Calculated properties

At the strained cells' stresses (r2SCAN) level, Ag2CdSnTe4 (I-4) (temperature: 600, bands: hse06, carriers: electrons, doping: 19) shows a longitudinal modulus used as AMSET input of 59 GPa.
According to r2SCAN meta-GGA, Ba3C4N2 (P21/c) has a ΔH_f of -0.53 eV per atom.
At the r2SCAN meta-GGA level, a (110) slab of O5SnTi2 (Cmcm) shows a surface energy per unit area of 0.22 J m-2.
According to r2SCAN meta-GGA, the (211) surface of Bi12SiO20 (I-4) has a surface energy per unit area of 0.46 J m-2.
According to r2SCAN+rVV10, Cd5Cs2Se8Sn (Cc) has a net spin moment of 0.00 Bohr magnetons per atom.
At the r2SCAN+rVV10 level, Ag3LiO6Si2 (Pca21) (temperature: 300) shows a largest principal value of the r2SCAN BTE lattice thermal conductivity tensor at room temperature of 1.46 W m-1 K-1, an isotopically pure average lattice thermal conductivity at room temperature (r2SCAN, BTE) of 1.18 W m-1 K-1, a relative weight of four-phonon processes in the scattering of heat-conducting phonons at room temperature (r2SCAN Boltzmann transport) of 16.0 %, a phonon mean-free-path at a normalised accumulated thermal conductivity of 0.5 at room temperature (Peierls–Boltzmann equation, r²SCAN) of 2.6 nm, a lattice contribution to the thermal conductivity along a at room temperature (Boltzmann transport, r2SCAN functional) of 1.07 W m-1 K-1 and a lattice contribution to the thermal conductivity along b at room temperature (Boltzmann transport, r2SCAN meta-GGA) of 1.46 W m-1 K-1.
At the DFT (PBEsol) level, a (0001) slab of HfMgO2 (P63/mmc) shows a surface energy per unit area of 1.71 J m-2.
According to r2SCAN+rVV10, a (0001) slab of As2MgZn2 (P-3m1) has a surface energy per unit area of 0.71 J m-2.
At the r2SCAN+rVV10 level, As2PdSe2 (R-3m) shows a theoretical band gap E_g of 0.00 eV.
According to r2SCAN meta-GGA, Ba2O6SbSn (Fm-3m) has a net spin moment of 0.00 Bohr magnetons per atom.
At the HSE06 hybrid DFT level, Ge3P5 (C2/m) shows a cell volume per atom of 25.3 Å^3/atom.
According to r2SCAN+U, SmVO4 (samarium vanadate) (P21/c) (temperature: 600) has a lattice thermal conductivity along the most conductive direction at 600 K (BTE, r2SCAN+U) of 1.65 W m-1 K-1, a directionally averaged isotopically pure lattice thermal conductivity κ_lat at 600 K from the Boltzmann transport equation with r²SCAN+U of 1.52 W m-1 K-1, a r2SCAN+U BTE 4ph share of heat-carrying phonon scattering at T = 600 K of 17.0 %, a thermal-conductivity-weighted median phonon mean free path Λ_50 at 600 K (Boltzmann transport, r2SCAN with Hubbard U) of 4.2 nm, a κ_L along a at 600 K (BTE, r2SCAN+U) of 1.43 W m-1 K-1 and a b-axis κ_L at 600 K from the phonon BTE with r2SCAN+U of 1.47 W m-1 K-1.